DFT results

crystal; case; theory; remark; nearest-neighbour Mn–Se distance, charge state +1 [Å]; off-center displacement of Mn (charge state +1) [Å]; nearest-neighbour Mn–Se distance, charge state 0 [Å]; off-center displacement of Mn (charge state 0) [Å]; nearest-neighbour Mn–Se distance, charge state -1 [Å]; off-center displacement of Mn (charge state -1) [Å]
monoclinic As2Se3; point defect Mn(As), on the 4e site with 3 Se neighbours at a mean 2.42 Å; DD-RSH-CAM; this charge state isn't settled; 2.57; 0.56; 2.54; 0.40; 2.55; 0.32